First-principles data

Formula, Space group, Method, Electronic density of states near the Fermi level (within about 0.2 eV) [states/eV per atom]
TaAu5, #189, BEEF-vdW, 0.426